Computed values

formula & system & functional & remark & result \\
\hline
wurtzite AlN with Be on 16.7% of the cation sites and Zr on 16.7% of the cation sites & stress-free, one quasi-random Al32Be8Zr8N48 cell & r2SCAN+rVV10 & - & CN_eff(Al) 4.0; mean bond length of aluminum atoms 1.895 Å; CN_eff(Be) 3.6; mean bond length of beryllium atoms 1.809 Å; CN_eff(Zr) 4.0; mean bond length of zirconium atoms 2.061 Å \\
gas-phase ion-pair formation e⁻ + TiF4(NMe3) → TiF4⁻ + NMe3⁺ + e⁻ & - & ωB97M-V//ωB97X-D3(BJ) & not checked against measurements & 0 K thermochemical limit for the reaction 6.93 eV \\
surface reaction CHC(C)C_ads → CHCC_ads + C_ads over Ru(10-15) & - & r2SCAN+rVV10//rev-vdW-DF2 & not checked against measurements & ΔE_r (each adsorbed species calculated separately) -1.29 eV \\
Si–O bond-breaking reaction in the etching of SiO2 by aqueous HF2⁻ with NH4⁺, modeled by the SiF3-OSiH3 cluster & 3 further explicit waters, etchant at 1 mol/L, its parts already together, associative path & ωB97M-V/C-PCM//B3LYP-D4 & this method missed its lab check & ΔG of the reactant complex vs. separated reactants (25 °C) 27.0 kJ mol⁻¹; Gibbs free energy difference ΔG at 25 °C of transition state 1 (Si-F formation accompanied by H transfer) with respect to the sum of the isolated reactants 29.3 kJ mol⁻¹; relative free energy ΔG of the adduct IM1 at 25 °C (separated reactants taken as zero) -11.9 kJ mol⁻¹; ΔG(isolated reactants → TS2) at 25 °C (Si-F formation and 3 H transfers in TS2) 10.5 kJ mol⁻¹; second-intermediate free energy referenced to the free reactants (adduct, 25 °C) -29.6 kJ mol⁻¹; ΔG(separated reactants → Si-O cleavage TS3) at 25 °C -13.1 kJ mol⁻¹ \\